Computed values

DFT (r2SCAN) predicts that a Ga atom (bonded to 4 O; 3.75 Å from the defect) at interstitial H (charge -1; as H on metal; nearest metals Ga at 1.6 Å, Ga at 2.5 Å, Zn at 2.8 Å, Zn at 2.9 Å and Zn at 3.4 Å) in amorphous In-Ga-Zn oxide (In:Ga:Zn = 1:3:2) (remark: not checked against measurements; a learned potential made the glass; usually not the lowest form at this charge; includes a lasting rearrangement of the glass; without the cell's charged background, about 0.2 eV higher per unit of positive charge; with the core hole its sign may differ) has an initial-state Ga 1s binding-energy shift (relative to its element's mean in the defect-free film) of -0.21 eV and an initial-state Ga 1s binding-energy shift (relative to the same atom without the defect) of -0.06 eV.
DFT (r2SCAN) gives a Ga atom (bonded to 4 O; 3.47 Å from the defect) at an O vacancy holding one H (charge -1; as H on metal; the missing O was bonded to 1 In and 3 Zn; nearest metals In at 1.6 Å, In at 1.8 Å, Zn at 2.0 Å, Zn at 3.6 Å and In at 3.9 Å) in a-InGaZnO$_4$ (cooling rate 270 K/ps) (remark: not checked against measurements; a learned potential made the glass; metals trap two of the electrons, and in HSE06 such forms are almost never as stable as charge +1; includes a lasting rearrangement of the glass; without the cell's charged background, about 0.2 eV higher per unit of positive charge; with the core hole its sign may differ) an initial-state Ga 1s binding-energy shift (relative to its element's mean in the defect-free film) of 0.18 eV and an initial-state Ga 1s binding-energy shift (relative to the same atom without the defect) of 0.05 eV.
DFT (r2SCAN) gives a Ga atom (bonded to 5 O; 3.97 Å from the defect) at interstitial H (charge +1; as a hydroxyl; nearest metals Zn at 2.4 Å, Ga at 2.6 Å, Ga at 2.6 Å, Zn at 2.8 Å and Zn at 2.8 Å) in amorphous ternary oxide containing gallium and zinc in a mole ratio of 5 to 1 (remark: not checked against measurements; a learned potential made the glass; without the cell's charged background, about 0.2 eV higher per unit of positive charge; with the core hole its sign may differ) an initial-state Ga 1s binding-energy shift (relative to its element's mean in the defect-free film) of -0.01 eV and an initial-state Ga 1s binding-energy shift (relative to the same atom without the defect) of -0.02 eV.
DFT (r2SCAN) gives a Ga atom (bonded to 5 O; 3.85 Å from the defect) at an O vacancy (charge 0; the missing O was bonded to 3 Ga; nearest metals Ga at 1.7 Å, Ga at 1.9 Å, Ga at 3.1 Å, Ga at 3.2 Å and Ga at 3.7 Å) in amorphous Ga$_2$O$_3$ (a-Ga$_2$O$_3$) (remark: not checked against measurements; a learned potential made the glass; includes a lasting rearrangement of the glass; with the core hole its sign may differ) an initial-state Ga 1s binding-energy shift (relative to its element's mean in the defect-free film) of -0.04 eV and an initial-state Ga 1s binding-energy shift (relative to the same atom without the defect) of -0.11 eV.
DFT (r2SCAN) predicts that a Ga atom (bonded to 4 O; 2.15 Å from the defect) at an O vacancy holding one H (charge -1; as H on metal; the missing O was bonded to 2 In and 1 Ga; nearest metals In at 1.4 Å, In at 1.9 Å, Ga at 2.2 Å, In at 3.4 Å and In at 3.4 Å) in amorphous In-Ga oxide (In:Ga = 2:1) (remark: not checked against measurements; a learned potential made the glass; metals trap two of the electrons, and in HSE06 such forms are almost never as stable as charge +1; without the cell's charged background, about 0.2 eV higher per unit of positive charge; with the core hole its sign may differ) has an initial-state Ga 1s binding-energy shift (relative to its element's mean in the defect-free film) of -0.03 eV and an initial-state Ga 1s binding-energy shift (relative to the same atom without the defect) of 0.32 eV.
DFT (r2SCAN) predicts that a Ga atom (bonded to 4 O; 2.92 Å from the defect) at interstitial H (charge -1; as H on metal; nearest metals In at 1.8 Å, In at 2.1 Å, Ga at 2.9 Å, In at 3.6 Å and In at 3.7 Å) in amorphous multicomponent oxide with In, Ga and Zn cations in a mole ratio of 10:1:1 (remark: not checked against measurements; a learned potential made the glass; usually not the lowest form at this charge; without the cell's charged background, about 0.2 eV higher per unit of positive charge; with the core hole its sign may differ) has an initial-state Ga 1s binding-energy shift (relative to its element's mean in the defect-free film) of -0.24 eV and an initial-state Ga 1s binding-energy shift (relative to the same atom without the defect) of -0.12 eV.
DFT (r2SCAN) gives a Ga atom (bonded to 4 O; 3.90 Å from the defect) (the higher in shift of 2 such) at an O vacancy holding one H (charge -1; as H on metal; the missing O was bonded to 3 Ga; nearest metals Ga at 1.5 Å, Ga at 1.6 Å, Ga at 2.1 Å, Ga at 2.7 Å and Ga at 3.4 Å) in amorphous multicomponent oxide with In, Ga and Zn cations in a mole ratio of 1:4:1 (remark: not checked against measurements; a learned potential made the glass; metals trap two of the electrons, and in HSE06 such forms are almost never as stable as charge +1; without the cell's charged background, about 0.2 eV higher per unit of positive charge; with the core hole its sign may differ) an initial-state Ga 1s binding-energy shift (relative to its element's mean in the defect-free film) of 0.09 eV and an initial-state Ga 1s binding-energy shift (relative to the same atom without the defect) of 0.08 eV.
DFT (r2SCAN) gives a Ga atom (with a share of the trapped electrons; neighbours O at 1.83, 1.89 and 1.90 Å; nearest metal Zn at 2.60 Å; 1.55 Å from the defect) at an O vacancy (charge 0; the missing O was bonded to 1 Ga and 2 Zn; nearest metals Ga at 1.6 Å, Zn at 1.6 Å, Zn at 1.7 Å, Zn at 3.2 Å and Ga at 3.3 Å) in amorphous ternary oxide containing gallium and zinc in a mole ratio of 1 to 5 (remark: not checked against measurements; a learned potential made the glass; with the core hole its sign may differ) an initial-state Ga 1s binding-energy shift (relative to its element's mean in the defect-free film) of 0.28 eV and an initial-state Ga 1s binding-energy shift (relative to the same atom without the defect) of 0.52 eV.
DFT (r2SCAN) predicts that a Ga atom (bonded to 4 O; 3.45 Å from the defect) at an O vacancy holding two H (charge 0; as two H on metals; the missing O was bonded to 1 Ga and 3 Zn; nearest metals Zn at 2.0 Å, Zn at 2.1 Å, Ga at 2.6 Å, Zn at 2.8 Å and Zn at 3.3 Å) in amorphous multicomponent oxide with In, Ga and Zn cations in a mole ratio of 1:3:6 (remark: not checked against measurements; a learned potential made the glass; with the core hole its sign may differ) has an initial-state Ga 1s binding-energy shift (relative to its element's mean in the defect-free film) of -0.55 eV and an initial-state Ga 1s binding-energy shift (relative to the same atom without the defect) of -0.29 eV.
DFT (r2SCAN) gives a Ga atom (bonded to 4 O; 3.91 Å from the defect) at an O vacancy holding two H (charge +2; as one H on metal and a hydroxyl; the missing O was bonded to 1 In and 2 Ga; nearest metals Ga at 1.8 Å, Ga at 1.9 Å, In at 2.4 Å, Ga at 3.4 Å and In at 3.8 Å) in amorphous ternary oxide containing indium and gallium in a mole ratio of 1 to 1 (remark: not checked against measurements; a learned potential made the glass; without the cell's charged background, about 0.2 eV higher per unit of positive charge; with the core hole its sign may differ) an initial-state Ga 1s binding-energy shift (relative to its element's mean in the defect-free film) of 0.15 eV and an initial-state Ga 1s binding-energy shift (relative to the same atom without the defect) of -0.02 eV.
DFT (r2SCAN) predicts that a Ga atom (bonded to 4 O; 3.79 Å from the defect) at an O vacancy holding one H (charge +1; as H on metal; the missing O was bonded to 2 Ga and 2 Zn; nearest metals Ga at 1.8 Å, Zn at 2.0 Å, Ga at 2.5 Å, Zn at 2.7 Å and Zn at 2.9 Å) in amorphous ternary oxide containing gallium and zinc in a mole ratio of 1 to 1 (remark: not checked against measurements; a learned potential made the glass; without the cell's charged background, about 0.2 eV higher per unit of positive charge; with the core hole its sign may differ) has an initial-state Ga 1s binding-energy shift (relative to its element's mean in the defect-free film) of -0.35 eV and an initial-state Ga 1s binding-energy shift (relative to the same atom without the defect) of -0.03 eV.
DFT (r2SCAN) predicts that a Ga atom (bonded to 5 O; to 4 O without the defect; 3.09 Å from the defect) at interstitial H (charge -1; as a hydroxyl; nearest metals Ga at 2.4 Å, In at 2.5 Å, In at 2.6 Å, Zn at 2.7 Å and In at 3.0 Å) in amorphous multicomponent oxide with In, Ga and Zn cations in a mole ratio of 2:1:1 (remark: not checked against measurements; a learned potential made the glass; it may ionize in a larger cell; metals trap two of the electrons, and in HSE06 such forms are almost never as stable as charge +1; without the cell's charged background, about 0.2 eV higher per unit of positive charge; with the core hole its sign may differ) has an initial-state Ga 1s binding-energy shift (relative to its element's mean in the defect-free film) of 0.14 eV and an initial-state Ga 1s binding-energy shift (relative to the same atom without the defect) of 0.00 eV.